Calculated properties

solution reaction HF + Si(NH₂)₃(NHSi(OH)₃) → Si(NH₂)₄ + SiF(OH)₃ (solvent: water), undissociated solutes at 1 mol L⁻¹ in pure water, no explicit solvent molecules | ωB97M-V/SMD//B3LYP-D4 (remark: checked against only a few measurements; the continuum hydrates HF too weakly) | Gibbs energy of reaction at 25 °C -66.8 kJ/mol | electronic energy of reaction -49.2 kJ/mol
Zr solute at the Σ3 (112)[11̄0] STGB in fcc Rh, one solute per 0.71 nm² of boundary area | r²SCAN (remark: not checked against measurements) | free-surface segregation energy from a substitutional site in bulk Rh (negative if bound) (solute at its most stable site on either fracture surface) -0.52 eV
zb-GaN:Be,Zr with Be on 16.7% and Zr on 16.7% of cation sites, fully relaxed, single Ga₃₂Be₈Zr₈N₄₈ SQS | r2SCAN+rVV10 | effective coordination number of Ga 4.0 | mean bond length of Ga 1.950 Å | effective coordination number of Zr 4.0 | mean bond length of Zr 2.057 Å | effective coordination number of Be 3.9 | mean bond length of Be 1.818 Å
diffusive transport of indium along the Cu(111)/TiN(111) coincidence interface (TiN terminated by N), 4:3 lattice match, 30° rotation, strains of -2.4% and -2.4% in TiN | r²SCAN (remark: this method missed its lab check; an idealized interface) | energy of the substitutional In above the most stable state of In there 0.05 eV | energy of the pair of substitutional In and a vacancy on Cu sites above the most stable state of In there 0.00 eV
isolated Cu adatom on Al(111) with 25% Ga in the top layer | transition-state theory on r2SCAN+rVV10 (remark: not checked against measurements; the adatom is metastable, as it's lower once it enters or rearranges the surface; the added element's arrangement is assumed) | rate per path of hopping in the easiest direction (25 °C) 5.1e+10 s⁻¹ | rate per path of hopping in the easiest direction (100 °C) 1.1e+11 s⁻¹
single Ag atom adsorbed on the Ti(0001) surface at a biaxial tensile strain of 3% | r2SCAN+rVV10 (remark: this method missed its lab check on metal adatoms) | adsorption energy from the free atom (negative if bound) -2.997 eV
CuAl₂ (I4/mcm, no. 140), free-standing (110) slab, 4.8 nm thick,, [001] transport at 300 K, 45-atomic-layer slab with two Al-terminated surfaces, each cleaved 1.35 Å above the underlying Al layer, from projections onto atom-centered spheres | r²SCAN | share of the ballistic conductance (layer 19 from the top, Cu) 5.0 % | share of the ballistic conductance (layer 20 from the top, Al) 1.0 % | share of the ballistic conductance (layer 21 from the top, Al) 2.0 % | share of the ballistic conductance (layer 22 from the top, Al) 1.0 % | share of the ballistic conductance (layer 23 from the top, Cu) 5.0 % | share of the ballistic conductance (layer 24 from the top, Al) 1.0 %
a-InGaO (In:Ga = 1:5), O atom (neighbours Ga at 1.86 Å (which has 4 O), Ga at 1.88 Å (4 O), Ga at 1.96 Å (3 O); 2.9 Å from the defect) at an O vacancy (charge 0; the missing O was bonded to 3 Ga; nearest metals Ga at 1.4 Å, Ga at 1.5 Å, Ga at 2.3 Å, Ga at 2.7 Å and Ga at 3.4 Å), 1 eV broadening, energies calibrated against the measured ZnO peak | LAK with a full core hole on r2SCAN geometries (remark: such values missed their lab check; a learned potential made the glass; includes a lasting rearrangement of the glass) | onset of the O K-edge absorption (where the cross-section reaches 0.25 Mb) 533.01 eV | centroid of the O K-edge absorption (over 528 to 548 eV) 538.55 eV | peak energy of the O K-edge absorption (1st of 3 peaks) 535.0 eV | peak energy of the O K-edge absorption (2nd of 3 peaks) 541.5 eV | peak energy of the O K-edge absorption (3rd of 3 peaks) 546.1 eV
ScAl (Pm-3m), free-standing 0.72 nm thick (110) film, 3 atomic layers, 300 K, current along [001] | r²SCAN (remark: not checked against measurements) | ballistic conductance per width 6.28 G₀/nm | ballistic conductance per cross-sectional area 0.680 ×10¹⁵ S/m² | ratio to the bulk's ballistic conductance per area 1.79 | ratio to the bulk's conductivity (at the same constant relaxation time) 1.43
the reaction H2* → 2 H* on Si-terminated PtSi(011) (axes b < a < c) precovered with 11.4 F per nm², 1.58 nm² cell | harmonic transition-state theory on rev-vdW-DF2 (remark: this method missed its lab check on clean surfaces' barriers; the surface itself rearranges; the layer rearranges into a lower form than its reference; an adsorbed state may be short-lived; the layer has a lower arrangement that the search missed; counts from the reactant's rearranged layer; the search may have missed a lower arrangement of the layer; may include a further rebuilding of the surface; the layer is metastable) | log10 of the forward rate constant in s⁻¹ (200 °C) -3.8 | log10 of the forward rate constant in s⁻¹ (300 °C) -1.4 | log10 of the forward rate constant in s⁻¹ (400 °C) 0.3
gaseous W(OH)3, name: trihydroxotungsten | G0W0@ωB97X-D3(BJ)//ωB97X-D3(BJ) (remark: not checked against measurements; a ground state's spin is unsure) | binding energy of occupied level 7 (counted from the highest, with levels of like energy grouped) 16.6 eV | binding energy of occupied level 8 (counted from the highest, with levels of like energy grouped) 16.9 eV | binding energy of occupied level 9 (counted from the highest, with levels of like energy grouped) 17.3 eV | binding energy of occupied level 10 (counted from the highest, with levels of like energy grouped) 30.5 eV
vacant O site near the amorphous SiO₂/monolayer MoS₂ interface, 4.0 Å from interface 2 in a-SiO₂, coordinated by 2 Si | HSE06+D3(BJ) (remark: one site in one model; one charge is only metastable; this method missed its lab check) | transition level above valence band of monolayer MoS2 (+2/+1) -0.14 eV | transition level below conduction band of monolayer MoS2 (+2/+1) 2.26 eV | transition level above valence band of amorphous SiO2 (+2/+1) 2.61 eV | transition level below conduction band of amorphous SiO2 (+2/+1) 4.86 eV | transition level above valence band of monolayer MoS2 (+2/0) -0.35 eV | transition level below conduction band of monolayer MoS2 (+2/0) 2.47 eV
Si–N bond cleavage in SiF₃-NHBH₂ (a cluster model of SiBN) by HF in aqueous solution, 1 M etchant, 3 more waters treated explicitly, associative channel | ωB97M-V/SMD//B3LYP-D4 (remark: this method missed its lab check; ωB97M-V's Si-N barriers are far below those from measured etch rates) | gas-phase electronic part of the Gibbs energy barrier at 25 °C 18.8 kJ/mol | continuum solvation part of the Gibbs energy barrier at 25 °C -27.9 kJ/mol | zero-point part of the Gibbs energy barrier at 25 °C 2.3 kJ/mol | thermal enthalpy part of the Gibbs energy barrier at 25 °C 0.0 kJ/mol | entropic (-TΔS) part of the Gibbs energy barrier at 25 °C 50.2 kJ/mol
gas-phase ligand-exchange reaction SnCl₂ + Al(C₂H₅)₃ → Sn(C₂H₅)Cl + Al(C₂H₅)₂Cl | PW6B95-D3(BJ)//ωB97X-D3(BJ) (remark: not checked against measurements) | transition-state enthalpy at 298 K (relative to the separated reactants, singlet path, step 2 of 2) -73.7 kJ/mol
zinc-blende GeSi (F-43m), interstitial Fe, ordered model, charge +1, 3 unpaired electrons | r²SCAN (remark: rough, as its electronic state depends on the k-points) | on-site force constant of Fe (softest direction) 3.8 eV/Å² | on-site force constant of Fe (intermediate direction) 3.9 eV/Å² | on-site force constant of Fe (stiffest direction) 6.9 eV/Å²
hydroxylated monoclinic HfO₂(1̄11) surface (2.3 terminal OH/nm², 2.3 bridging OH/nm²), O atom (in C5CrO5; bonded to C; O-C 1.15 Å) of the adsorbed product of the step Cr(CO)6 → Cr(CO)5* + CO, areal coverage of 0.76 per square nanometer | r2SCAN ΔSCF on r2SCAN+rVV10 geometries (remark: its lab check passed, but had no case like this; the product may have lower forms) | initial-state part of the O 1s shift (relative to the substrate's own line) 2.02 eV
MoO₂Br₂* → MoOBr₂* + O* on H-precovered, Si-terminated Mo₃Si(110) (14.8 H/nm²), cell cross-section 1.35 nm^2 | optB88-vdW//rev-vdW-DF2 (remark: the same calculation in rev-vdW-DF2 missed its lab check on clean surfaces' barriers; the layer rearranges into a higher form than its reference, and a lower one may exist; the barrier may be too high, as the path starts above the reactants' lowest state) | activation barrier from the adsorbed reactant 1.29 eV
H₃PO₄-mediated Si–N bond breaking with H₃O⁺ participation in the Si(NH₂)₃-NH₂ cluster model of SiN_x in aqueous media, microsolvated by 3 additional H2O, c(preassociated etchant) = 1 mol/L, associative path | LC-ωPBE-D3(BJ)/SMD//B3LYP-D4 (remark: this method missed its lab check) | Gibbs energy of the reactant complex relative to the separated reactants (25 °C) -52.3 kJ/mol | Gibbs energy of the first intermediate relative to the separated reactants (adduct, 25 °C) -72.3 kJ/mol | Gibbs energy of the second transition state relative to the separated reactants (4 H transfers, 25 °C) -59.4 kJ/mol
aqueous conversion of [Zr(H3SiO4)(OH)2(H2O)3]⁺ (distorted octahedral, singlet, ligand bound by 1 O, protonated at O ×3) to [Zr(H3SiO4)(OH)2(H2O)5]⁺ (dodecahedral, singlet, ligand bound by 1 O, protonated at O ×3), balanced by liquid water; ligand, in any protonation state: silicate | LC-ωPBE-D3(BJ)/SMD//B3LYP-D4 with no outer waters (remark: not checked against measurements) | standard Gibbs energy change at 25 °C 51.0 kJ/mol
α-cristobalite SiO₂(101) with a single-silanol surface concentration of 4.9 × 10¹⁴ cm⁻², reaction O-SiH2(NMe2)* + NH3 → O-SiH2(NH2)* + HNMe2 (co-reactant's ligand exchange; following O-H* + SiH2(NMe2)2 → O-SiH2(NMe2)* + HNMe2; the grafted Si is bonded to one O of the surface), slab area 1.63 nm² per cell | HSE06-D3(BJ)//r2SCAN+rVV10 (remark: not checked against measurements) | adsorption energy before reaction (negative if bound) -0.65 eV | reaction energy (from the separated reactants to the separated products) 0.09 eV | reaction energy (from the separated reactants to the separated products, at the best site found) 0.00 eV | reaction energy (from the separated reactants to the adsorbed products, before desorption) -0.38 eV | desorption energy of the gaseous product 0.47 eV
reaction SiH₄* + F* → SiH₃* + HF* on Si-terminated TaSi₂(101̄2) precovered with 15.7 F per nm², cell cross-section 1.53 nm^2 | rev-vdW-DF2 (remark: the layer has a lower arrangement that the search missed; the surface itself rearranges; the layer rearranges into a lower form than its reference; the search may have missed a lower arrangement of the layer; may include a further rebuilding of the surface; a lower path, on which other bonds change too, may exist) | Si-H distance in the transition state (breaking bond) 2.07 Å | H-F distance in the transition state (forming bond) 1.06 Å | magnitude of the transition state's imaginary frequency (rigid slab) 139 cm-1 | net Bader charge on the adsorbate in the transition state -0.07 e | zero-point correction to the forward barrier -0.02 eV
Ir (Fm3̄m, no. 225), vacancy-mediated Rh diffusion, on the Ir sublattice, in a pair with one Ir vacancy | optB86b-vdW on r2SCAN geometries (remark: the same calculation in r2SCAN missed its lab check on differences between solutes) | activation energy of diffusion with equilibrium vacancies 4.31 eV | activation energy of diffusion at a fixed vacancy concentration 2.56 eV
reaction Ni(iPr-dad)2* → Ni(iPr-dad)* + iPr-dad* on Al/Ni-terminated NiAl(110) precovered with 1.8 CH3CH(CH2)CH3 per nm², 1.64 nm² cell, iPr-dad: 1,4-diisopropyl-1,4-diazabutadiene | harmonic transition-state theory on r2SCAN+rVV10//rev-vdW-DF2 (remark: the same calculation in rev-vdW-DF2 missed its lab check on clean surfaces' barriers; any barrier to entering the layer is left out; DFT didn't follow the whole path; may be too fast, as any rise to the separated fragments isn't counted) | log10 of the reaction probability per collision from the gas (300 °C, if the layer doesn't block it) -3.4
2H-AlN, V(Al)-Zr(Al), charge -1, spin 1/2, about C1 symmetry, nucleus: Zr with 5 N at 1.93 to 2.52 Å, part of the defect, 4.27 Å from the atom with the most spin | PBEsol on HSE06 geometries | net spin on the atom (in its Voronoi cell) 0.000 electrons